| crystal | system | method | remark | molecular ΔE_ads (negative for binding) [eV] |
|---|---|---|---|---|
| bare Cu(111) | bis(ethylcyclopentadienyl)ruthenium adsorbed on a full inhibitor layer of benzotriazole (bound by benzotriazole → C6H4N3* + ½ H2; 4.7 per nm²), 1.48 nm² cell | r2SCAN+rVV10 | not checked against measurements | -0.62 |
| bare TiN(100) | aniline adsorbed, 1.16 nm² cell | r2SCAN+rVV10 | not checked against measurements | -1.35 |
| methylated a-SiO2 slab modeling SiOCH, bearing 2.8 Si-CH3 groups and 1.4 OH groups per nm² | bis(ethylcyclopentadienyl)ruthenium adsorbed on a full inhibitor layer of 1,3-diisopropylimidazol-2-ylidene (bound by IiPr + H* → C9H17N2*; 0.7 per nm²), 1.45 nm² cell | r2SCAN+rVV10 | not checked against measurements; one patch of a glass that a learned potential made; the slab may have a lower form | -0.85 |
| bare W(110) surface | HfI4 adsorbed on a full inhibitor layer of ethanol (bound by EtOH → C2H5O* + ½ H2; 6.7 per nm²), less one molecule per cell,, 1.48 nm² cell | r2SCAN+rVV10 | not checked against measurements; the reference layer relaxed to a lower form | -0.56 |
| amorphous Al2O3 with 7.2 OH per nm² | WCl5 adsorbed on a full inhibitor layer of aniline (bound by aniline + OH* → C6H6N* + H2O; 4.5 per nm²), less one molecule per cell,, 1.11 nm² cell | HSE06-D3(BJ)//r2SCAN+rVV10 | not checked against measurements; one patch of a glass that a learned potential made; the slab has a lower form | -0.80 |
| bare Mo(110) surface | thiophene adsorbed, 1.12 nm² cell | rev-vdW-DF2//r2SCAN+rVV10 | this method missed its lab check on desorption | -2.63 |
| bare Ru(0001) surface | tetraisopropoxohafnium adsorbed on a full inhibitor layer of butanethiol (bound by BuSH → C4H9S* + ½ H2; 5.7 per nm²), less one molecule per cell,, 1.57 nm² cell | optB88-vdW//r2SCAN+rVV10 | not checked against measurements | -1.38 |
| non-crystalline Si3N4 with 4.3 surface NH2 and 4.3 surface NH per square nanometer | tricarbonyl(trimethylenemethane)ruthenium adsorbed on a full inhibitor layer of CF3COOH (bound by CF3COOH + NH2* → C2O2F3* + NH3; 3.4 per nm²), 1.16 nm² cell | rev-vdW-DF2//r2SCAN+rVV10 | not checked against measurements; one patch of a glass that a learned potential made; the slab has a lower form | -0.41 |
| Co native oxide surface model: wurtzite CoO(0001), 5.7 OH/nm², all bridging | H2O adsorbed on a full inhibitor layer of acetic acid (bound by AcOH + OH* → C2H3O2* + H2O; 5.7 per nm²), 1.40 nm² cell | r2SCAN+rVV10 | this method missed its lab check on layers' densities and losses | -0.64 |
| bare Pt(111) surface | pyridine adsorbed, 1.07 nm² cell | r2SCAN+rVV10 | its electronic state is in doubt | -2.09 |
| chlorinated monoclinic HfO2(-111), with 2.3 terminal Cl and 6.9 bridging Cl per nm² | MoCl5 adsorbed, 1.31 nm² cell | r2SCAN+rVV10 | not checked against measurements; includes the strain of a crowded layer | -0.58 |
| hydroxylated monoclinic ZrO2(-111) facet bearing 4.5 bridging OH groups per square nanometer | MoO2Cl2 adsorbed on a full inhibitor layer of acetic acid (bound by AcOH + OH* → C2H3O2* + H2O; 4.5 per nm²), less one molecule per cell,, 1.33 nm² cell | rev-vdW-DF2//r2SCAN+rVV10 | not checked against measurements; includes a rearrangement of the surface | -1.66 |
| AlN(0001) with 0.75 ML NH2 + 0.25 ML NH3 on the surface Al atoms | aniline adsorbed, 1.00 nm² cell | HSE06-D3(BJ)//r2SCAN+rVV10 | not checked against measurements; the polar slab has an unscreened field | -0.65 |
| amorphous TiO2 with 4.1 OH/nm² | MoCl5 adsorbed on a full inhibitor layer of trimethoxy(propyl)silane (bound by Si(nPr)(OMe)3 + H* → SiC5H13O2* + CH4O; 2.0 per nm²), less one molecule per cell,, 1.46 nm² cell | r2SCAN+rVV10 | not checked against measurements; one patch of a glass that a learned potential made | -1.45 |
| amorphous WO3 with 4.1 OH/nm² (model of the native oxide on W) | tricarbonyl(trimethylenemethane)ruthenium adsorbed on a full inhibitor layer of (dimethylamino)trimethylsilane (bound by SiMe3(NMe2) + H* → SiC3H9* + C2H7N; 2.7 per nm²), less one molecule per cell,, 1.46 nm² cell | r2SCAN+rVV10 | not checked against measurements; one patch of a glass that a learned potential made | -0.74 |